With BEEF-vdW, on RPBE's structures, we obtain for a (111)-oriented monoclinic Au2As3 surface (C2/m, No. 12) (slab: large) a ΔE_COOH* (BEEF-vdW) of -0.55 eV, a ΔE_HCOO* (BEEF-vdW) of -0.64 eV and an E_ads(COOH) − E_ads(HCOO) (BEEF-vdW) of 0.09 eV.